Computed values

With r2SCAN-D4//ωB97X-D3(BJ), we obtain for the gas-phase dissociation RhCp(SMe2) → Rh(SMe2) + Cp (remark: not checked against measurements; a ground state's spin is unsure) a dissociation energy at 0 K of 3.25 eV. With r2SCAN+rVV10 + harmonic transition-state theory on rescaled r2SCAN geometries and vibrations, we obtain for F_{i} migration in cubic NiAl (Pm-3m) (under 1 bar each of HF and H2, as if the solution stayed dilute and no compound formed) (remark: not checked against measurements) a log₁₀ of the permeability Φ (atoms m⁻¹ s⁻¹) at 100 °C of -25.0, a log₁₀ of the permeability Φ (atoms m⁻¹ s⁻¹) at 400 °C of -5.8 and a log₁₀ of the permeability Φ (atoms m⁻¹ s⁻¹) at 800 °C of 3.2. With B2GP-PLYP-D3(BJ)//ωB97X-D3(BJ), we obtain for the gas-phase dissociation iPrOH → CH3CHOH + CH3 (parent molecule: isopropanol) (remark: not checked against measurements) a dissociation energy at 0 K of 3.55 eV. With LDA, we obtain for HfO2:(La,Mo) in the polar Pca2₁ phase, on 6.25% and 3.12% of cation sites respectively (stress-free, one quasi-random Hf29La2MoO64 cell, uniform polarization reversal with the polar and spacer layers swapping roles) (remark: not checked against measurements) an energy offset of the reversed-polarization state from the starting state, without dopant migration of 3.2 meV per formula unit and a half of the polarisation reversal 2P_s along the c-axis of 55.0 μC cm⁻². Calculations on the ligand-exchange pathway from TiF4 + SiH2Cl2 to TiClF3 + SiH2ClF in the gas phase with r2SCAN-D4//ωB97X-D3(BJ) (remark: not checked against measurements) yield a 298 K activation enthalpy for the singlet channel measured from the separated-reactant asymptote of 55.7 kJ/mol. With RPBE, we obtain for Mg at the Σ5 (310)[001] symmetric tilt grain boundary in fcc Cu (1.24 solute atoms per nm²) (remark: the same calculation in r2SCAN missed its lab check) a min. E_seg, E(most stable segregation site) − E(most stable site in bulk Cu) of -0.79 eV. With r2SCAN with HSE06 band edges, we obtain for a Fe-on-Si substitution (FeSi) in tetragonal ordered Ge0.25Si0.75 (P-4m2) (an ordered alloy, on the 2g site with 2 Si + 2 Ge neighbours at a mean 2.38 Å) (remark: this method missed its lab check on levels) a zero-phonon line for hole capture in charge state -1 of 0.52 eV, a Franck-Condon shift dFC for capture of a hole by a center of charge -1 of 0.06 eV and a PL FWHM (300 K, hole capture, initial charge -1) of 0.14 eV. Calculations on an O atom (bonded to 4 In; 3.42 Å from the defect) at an O vacancy holding one H (charge -1; as H on metal; the missing O was bonded to 2 In and 1 Ga; nearest metals In at 1.7 Å, In at 1.8 Å, In at 2.1 Å, In at 3.0 Å and In at 3.6 Å) in In-Ga-Zn oxide (amorphous, 4:1:1 metal atomic ratio) with r²SCAN (remark: such values missed their lab check; a learned potential made the glass; it may ionize in a larger cell; metals trap two of the electrons, and in HSE06 such forms are almost never as stable as charge +1; the sign means little, as η is near 1) yield a ¹⁷O quadrupole coupling constant (C_Q) of 2.93 MHz and an EFG asymmetry parameter η of 0.92.